DFT results

A 2D sheet of ordered Sb2Te2.5S0.5 was studied in PBE0@PBE, where its valence band maximum below the vacuum level equals 5.60 eV.
an ordered In0.5Al0.5Sb(11-20) slab (R3m) (6.7 Å slab) was studied in HSE06, where its electron affinity χ equals 4.57 eV.
a HfNiGeSi(100) slab (Pmn21) (5.8 Å slab) was studied in PET-OMat-S (machine-learned potential), where its surface energy σ equals 1.25 J m⁻².
As measured, bulk Au (phase not stated) has a band gap of 0 eV (a metal, no gap). Within PBE, a bcc Au(111) slab (8.4 Å slab) is found to have a theoretical energy band gap of 0.00 eV.
A sheet of Sn2S3Se (Pm) (1 layer) was studied in HSE06 (remark: doubtful), where its electron affinity χ equals 4.98 eV.
As measured, ZnO (wurtzite, P63mc) has an electron affinity of 4.35 eV. a ZnO(110) slab (F-43m) (9.7 Å slab) was studied in r2SCAN, where its electron affinity χ equals 4.56 eV.
Within LDA, a EuGe2-type CaSi2(11-20) slab (P-3m1) (11.6 Å slab) is found to have a DOS within ~0.2 eV of EF of 0.260 states/eV per atom.
A 2D sheet of In4Ga2SeS5 was studied in PBE+D3 (remark: doubtful: it includes the strain energy of another functional's geometry), where its alloy formation energy referenced to the corresponding In2GaSe3 and In2GaS3 sheets equals -0.825 meV/atom.
MoO3 (P4/nmm) was studied in PBE, where its highest Γ-point phonon frequency of the simulation cell equals 959.2 1/cm.
A sheet of MoAsF (R3m) (2 layers) was studied in r2SCAN (remark: doubtful), where its electron affinity χ equals 5.09 eV.
a tetragonal WSi2(001) slab (15.7 Å slab) was studied in PBE, where its average nearest-neighbour interatomic distance equals 2.588 angstrom, its z_max − z_min of the slab's atomic positions equals 14.32 angstrom and its minimum nearest-neighbour distance equals 2.556 angstrom.
When PbTe (Fm-3m) is measured, the band gap is 0.3 eV (rock-salt). rock-salt PbTe (Fm-3m) was studied in TPSS, where its theoretical largest spacing between adjacent energy levels near the Fermi level equals 0.901 eV and its theoretical ε(lowest unoccupied) − ε(highest occupied) equals 0.901 eV.